Computed values

Task: estimate the PBEsol result for Ni1 P1 Zn1 (space group F4̄3m, No. 216).
Answer: electronic density of states near the Fermi level (within about 0.2 eV) 0.509 states/eV per atom, avg. Fermi velocity vF 5.848 10⁵ m/s, modulus of rigidity (Hill average) 39.15 GPa, Young's modulus (Voigt–Reuss–Hill average) 107.4 GPa, elastic stiffness constant C11 178.9 GPa and elastic stiffness constant C12 118.8 GPa

Q: What does PET-MAD-S 1.6 (machine-learned potential) give for Ra2SrWO6 (space group C2/m) (remark: without LO-TO splitting)?
A: The ω_max(Γ) is 763 1/cm.

Q: What does MACE-MPA-0 (machine-learned potential) give for Al3 Ga1 Ge1 Sb2 Te1 (space group Cm, No. 8)?
A: The volume is 28.6 Å³ per atom.

Task: estimate the PBEsol result for Cl6 Cu3 K1 Rb2 (space group C2/m, No. 12).
Answer: conduction-band effective mass 0.62 m_0

Q: What does HSE06 give for Cd2 P3 Sb1 Sn2 (space group C2, No. 5) (+4.5% biaxial strain in the (010) plane)?
A: The calculated direct band gap is 0.370 eV.

Q: What does PBEsol give for Fe1 Ir1 Se6 Sr1 (space group P312, No. 149) (remark: without LO-TO splitting)?
A: The ω_max(Γ) is 239 1/cm.

Q: What does SCAN+rVV10 give for FeN2 (space group Pnnm) (remark: doubtful: it relaxed to a cell whose proportions differ from the given one's by over 8%)?
A: The electronic density of states near the Fermi level (within about 0.2 eV) is 0.409 states/eV per atom, the near-EF spin polarization is -63.75 % and the maximum local spin moment is 1.808 μ_B.

Q: What does rVV10 give for 1T-zirconium ditelluride (space group P3̄m1, No. 164) (+3% uniaxial strain along [1-100]) (remark: without LO-TO splitting)?
A: The ω_max(Γ) is 199 1/cm.

Task: estimate the HISS result for As3 Hg1 Mg1 P1 Sn2 (space group P1, No. 1).
Answer: calculated direct band gap 1.036 eV

Task: estimate the r2SCAN result for F6 Fe1 Rb1 (space group R3̄m, No. 166).
Answer: directional harmonic mean hole mass ⟨1/mh*⟩⁻¹ 4.259 m_0 and maximum local spin moment 2.407 μ_B

Task: estimate the PET-OMAD-S (machine-learned potential) result for TiGa3N4 (space group Pm-3m).
Answer: bulk modulus K 243 GPa

Q: What does PET-MAD-S 1.6 (machine-learned potential) give for Na2InGaTe4 (space group I-42m)?
A: The formation energy per atom is -0.72 eV per atom.

Q: What does BEEF-vdW give for Al1 Cu1 Ga2 La1 (space group I4̄m2, No. 119)?
A: The volume is 19.7 Å³ per atom.

Task: estimate the MACE-MPA-0 (machine-learned potential) result for O1 Y4 (space group Pm3̄m, No. 221).
Answer: modulus of rigidity (Hill average) 41.40 GPa, Young's modulus (Voigt–Reuss–Hill average) 101.8 GPa, elastic stiffness constant C11 95.47 GPa, elastic stiffness constant C12 46.30 GPa, elastic stiffness constant C44 58.70 GPa and highest Γ-point phonon frequency of the simulation cell 264.8 1/cm

Q: What does PBEsol+DMFT give for Co2 Gd1 Ge2 (space group I4/mmm, No. 139) (remark: not the ground state)?
A: The max. long-lived d moment (PM state) is 0.196 μ_B, the largest unscreened (instantaneous) d-shell local moment is 1.413 μ_B and the quasiparticle mass enhancement is 1.326.

Q: What does r2SCAN give for Rh1 Sn2 (space group Fm3̄m, No. 225) (-1% biaxial strain in the (001) plane)?
A: The lowest ω_opt(Γ) (< 0 if imaginary) is 135.7 1/cm.

Q: What does HSE06 give for Br4 Cs1 Cu2 Li1 (space group I222, No. 23) (+0.5% uniaxial strain along [100])?
A: The calculated E_gap is 3.71 eV.

Task: estimate the r2SCAN result for Cd1 Ge1 K2 S4 (space group C2, No. 5).
Answer: ε(0) 10.2

Q: What does PBEsol give for titanium cobalt antimonide (space group P4/nmm, No. 129)?
A: The volume is 15.9 Å³ per atom.

Q: What does AM05 give for Nb1 Ta1 V1 W1 (space group F4̄3m, No. 216)?
A: The electronic density of states near the Fermi level (within about 0.2 eV) is 1.162 states/eV per atom and the avg. Fermi velocity vF is 5.251 10⁵ m/s.

Task: estimate the LDA result for V4WCr (space group P4/mmm).
Answer: electronic density of states near the Fermi level (within about 0.4 eV) 1.185 states/eV per atom

Task: estimate the r2SCAN result for AlGa3S2Te4 (space group P1).
Answer: volume 29.4 Å³ per atom

Task: estimate the DD-r2SCANH result for aluminium sulfide (space group I4₁md, No. 109) (on the lattice of Ga2S3).
Answer: calculated direct band gap 5.303 eV
As measured, unstrained Al2S3 (α, P61) has a band gap of 4.1 eV (300 K).

Task: estimate the r2SCAN+D4 result for Ca2 Mg1 S1 Te2 (space group Immm, No. 71).
Answer: average ε∞ 5.762 and isotropically averaged refractive index n(λ → ∞) 2.400